We ran r2SCAN ΔSCF on r2SCAN+rVV10 geometries on a surface Hf atom (bonded to 5 F and O, and to O of the adsorbate; 1.8 Å below the adsorbate-free surface's top heavy atom) beside intact adsorbed H2O2 on amorphous HfO2 with 6.7 F per nm² (coverage 0.84 per nm²) (remark: its lab check passed, but had no case like this; one small patch, and a learned potential made the glass; the surface is metastable, as it has a lower form; its calibration, in a metal, may not carry over; a bond of the surface opens; less sure for a transition metal in a compound) and found that its core-level Hf 4f7/2 binding energy (from the vacuum level of the adsorbate-free surface, calibrated to one measured line) is 23.33 eV.